DFT results

MgBe2Zn2S5 (#160)
functional: GW (G0W0 from r2SCAN)
theoretical band gap: 4.3 eV

LaYV2O8 (#82), under biaxial strain of -3% in the (100) plane
functional: HISS
theoretical band gap: 5.0 eV

PdAl4Si (I41/amd)
functional: DFT-HSE06
theoretical band gap: 0.0 eV

Mg2HgSSe2 (#156)
functional: HISS+SOC
theoretical band gap: 1.8 eV

CaMg5Sb4 (#164)
functional: rSCAN
theoretical band gap: 0.7 eV

Ta2CN (#164)
functional: DFT-HSE06
theoretical band gap: 0.0 eV

Sr2ScO3Cl (#129), +3% [110] uniaxial strain
functional: DFT (LDA)
theoretical band gap: 3.8 eV

WC-type ZrTe, -0.75% [11-20] uniaxial strain
functional: OFR2
theoretical band gap: 0.0 eV